Computed values

| Crystal | Symmetry | System | Method | Remark | Result |
|---|---|---|---|---|---|
| TiTaGe | P4/nmm | - | r2SCAN | - | N(E) within ~0.4 eV of EF 0.574 states/eV per atom; highest zone-center phonon frequency of the computed cell 277.0 cm^-1 |
| Hg2SnSiBi4 | I-4 | - | SCAN | - | theoretical VBM–CBM gap 0.00 eV |
| CaMgBiBr | R-3m | - | r²SCAN+D3(BJ) | - | E_f -1.35 eV per atom |
| Ta2Nb2AsN3 | Pmm2 | -1.6% (001) biaxial strain | MACE-MPA-0 (machine-learned potential) | doubtful: it relaxed to a cell whose proportions differ from the given one's by over 8% | lowest optical phonon frequency at Γ (imaginary shown as negative) 58.64 cm^-1 |
| LiCuGa2Se4 | I-42m | uniaxially strained by -0.5% along [100] | DSH | - | theoretical minimum direct energy gap 2.161 eV |
| Sc2GaZr3N6 | C2/m | - | HSE06 | - | E_f -1.58 eV per atom |
| As2Al2N3P | Pmm2 | - | r2SCAN | doubtful | E_f -0.06 eV per atom |
| La2Ir2Cu | Immm | - | HSE03 | - | N(E) within ~0.2 eV of EF 0.495 states/eV per atom |
| Y2ScGaN4 | R3m | - | PBEsol | - | theoretical minimum direct energy gap 1.308 eV |
| dinickel germanide | P6_3/mmc | biaxially strained by +2% in the (0001) plane, cell otherwise fixed | PBEsol | - | lowest optical phonon frequency at Γ (imaginary shown as negative) 78.41 cm^-1 |
| Ti2Pt | I4/mmm | - | HSE06 | - | lowest optical phonon frequency at Γ (imaginary shown as negative) 146.1 cm^-1 |
| HgSiF6 | R-3 | - | r2SCAN | - | static relative permittivity 6.8 |
| Sr6HfO8 | Fm-3m | - | PBEsol | - | volume per atom 17.0 Å^3/atom |
| RbFeF6 | R-3m | lattice parameters set to RbRuF6 values | HSE06 | - | lowest optical phonon frequency at Γ (imaginary shown as negative) 19.07 cm^-1 |
| Cs2PuCl6 | P-3m1 | - | HSE06 | - | theoretical VBM–CBM gap 3.04 eV |
| Pb7SnTe8 | Fm-3m | - | r²SCAN0 | - | theoretical VBM–CBM gap 1.50 eV |